Simulation summary

According to GGA-PBEsol, CoNiSi4 (P4/mmm) has a lattice constant a of 3.773 Å, a c of 5.323 Å, a ρ of 5.039 g/cm^3, a mean nearest-neighbour distance of 2.300 Å and a minimum interatomic distance of 2.296 Å. According to GGA-PBE, ordered Mg0.5Zn0.5O (P-6m2) has a lattice constant a of 3.511 Å, a c of 4.346 Å, a ρ of 4.356 g/cm^3, a mean nearest-neighbour distance of 2.027 Å and a minimum interatomic distance of 2.027 Å. Measurements on InSb (F-43m) find a = 6.48 Å (cubic). At the GGA-PBE level, zinc-blende InSb (F-43m) shows a lattice constant a of 6.637 Å. At the GGA-PBEsol level, Bi substituting for P (next to 6 Mn and 3 Ni) in Mn3Ni3AsP2 (P-6) (16.7% Bi) shows a lattice constant a of 5.988 Å, a c of 3.477 Å, an average distance from the dopant site to its 9 nearest neighbors of 2.591 Å and a relative variation of the volume per atom of 5.245 %.